| formula | symmetry | system | method | result |
|---|---|---|---|---|
| Au4La3Sn4Y | C2/m | - | BLYP | DOS near E_F (about ±0.4 eV) 0.491 states/eV per atom |
| TiSn2Te6 | R-3 | R-3 order with 33% unlike pairs | r2SCAN+D3(BJ) | DOS near E_F (about ±0.4 eV) 0.459 states/eV per atom; energy relative to the R-3 ordering with 67% unlike pairs -11.95 meV/atom |
| InB7P6As2 | P3m1 | +1.6% biaxial strain in the (0001) plane, other dimensions held | SCAN | DOS near E_F (about ±0.4 eV) 0.110 states/eV per atom |
| AsSbY2 | P-6m2 | - | PBEsol | DOS near E_F (about ±0.4 eV) 0.221 states/eV per atom; energy relative to the P63/mmc ordering 36.12 meV/atom |